First-principles data

SrBi<sub>2</sub>SiO<sub>6</sub> (space group #36) was studied in r2SCAN, where its calculated energy band gap equals 2.9 eV.
Mo<sub>3</sub>ReO<sub>12</sub> (space group #7) was studied in r2SCAN+U, where its calculated energy band gap equals 0.0 eV.
Mo<sub>9</sub>Si (space group #115) (non-spin-polarized) was studied in r2SCAN, where its calculated energy band gap equals 0.0 eV.
AlGeSe (space group P2/m) was studied in HSE06, where its calculated energy band gap equals 1.3 eV.